## Pb3LaRhTi3O12 (R3), Al on Ti's site
the study of a defect (r2SCAN, along one configuration coordinate) results
HR factor of the defect: 6.8

## KMg3Pd(AsO4)3 (C2/c), N on O's site
the study of a defect (r2SCAN, along one configuration coordinate) results
HR factor of the defect: 13.6

## Ag₂CdGeS₄ (Pna2₁), P_S center
the study of a defect (r2SCAN, along one configuration coordinate) results
HR factor of the defect: 5.2
room-temperature spectral width of the acceptor emission: 0.23 eV

## LaYO₂(O₂) (Cm), N_O center
the study of a defect (r2SCAN, along one configuration coordinate) results
HR factor of the defect: 16.9
room-temperature spectral width of the acceptor emission: 0.71 eV